Computed values

Crystal	Symmetry	System	Functional	Result
Be2(NH3)B2N2F4	P3, #143	-	HSE06 with spin-orbit coupling where it matters, at 300 K	m*_DOS,h (HSE06) 1.69 m_0
Sc2Zr	Cmcm, #63	(311) face	DFT (r2SCAN)	surface energy γ 1.39 J m⁻²
PtSbAs	P2_13, #198	temperature: 900, bands: hse06, carriers: holes, doping: 19	perturbation theory (r2SCAN)	ion-clamped dielectric constant passed to AMSET 28.0
NbIn4S2	P-3m1	-	r2SCAN+rVV10	isolated-layer ionization energy IE (work function if metallic) 6.08 eV; vacuum level offset ΔE_vac between the two sides of an isolated layer 0.00 eV; theoretical bandgap difference ΔE_g (isolated layer minus bulk crystal) 0.00 eV; 2D magnetization M_2D of a freestanding layer 0 μB per nm²; exfoliation energy normalised by in-plane area 28.1 meV/Å^2